Compound	Case	Functional	Remark	Harmonic wavenumber [cm-1]
α-cristobalite SiO₂(101) with a single-silanol density of 4.9 nm⁻²	gain peak (mostly the O-H stretch of weakly hydrogen-bonded OH bonded to Si; the higher in wavenumber of 2 such) in the infrared difference spectrum (after less before, reacting groups only, field normal to the surface, 20 cm-1 line width) of the step O-MoOCl3* + H2O → O-MoOCl2(OH)* + HCl (earlier: MoOCl4 binds at O-H and loses Cl as HCl), supercell cross-section 1.6 nm²	r²SCAN+rVV10	such values missed their lab check in r2SCAN+rVV10; the product may have lower forms	3704
β-Si3N4(0001) with 6.0 NH2 and 6.0 NH per nm²	band of the antisymmetric N-H stretch of weakly hydrogen-bonded NH2 bonded to Hf and Si (the higher in wavenumber of 2 such; one mode per cell) at the reacting site before the step N-HfCl(NH2)2* + NH3 → N-Hf(NH2)3* + HCl (earlier: HfCl4 binds at N-H and loses Cl as HCl, then NH3 replaces the grafted group's Cl with NH2, releasing HCl (twice)), 1.5 nm² cell	rev-vdW-DF2	such values missed their lab check in r2SCAN+rVV10	3487